Simulation summary

| Crystal | Symmetry | System | Theory | Remark | Vacuum work function [eV] |
|---|---|---|---|---|---|
| Nb₂HfGe | - | (001)-oriented slab, about 8 Å thick (on the ordered crystal's own axes), with Ta for the outermost Nb | BEEF-vdW | - | 4.50 |
| SnAg₂Pd₃ (010) | Cmmm, #65 | 18.4 Å film | PBEsol | - | 4.61 |
| PdSrP (112̄0) | P6₃/mmc, #194 | 6.1 Å film | r2SCAN+SOC | - | 3.25 |
| Rh₂W (001) | I4₁/amd, #141 | 11.5 Å film | BEEF-vdW | - | 5.13 |
| Al₅Mn (101̄0) | P6̄2m, #189 | 4.0 Å film | r2SCAN+rVV10 | doubtful | 4.14 |
| Sn₄CuCo₂ (101̄1) | R3̄m, #166 | 3.5 Å film | r²SCAN | - | 4.35 |
| Mo₂Nb₂Zr | - | (001)-oriented slab, about 9 Å thick (on the ordered crystal's own axes), with W for the outermost Mo | v2-sregTM | - | 4.64 |
| Co₂RhSc₃ (110) | P4/mmm, #123 | 8.8 Å film | r²SCAN | - | 4.09 |